Q: What does r2SCAN give for NaZrAsO₅ in C2/c?
A: The mean distance from the Na site to its 7 nearest neighbours is 2.581 Å.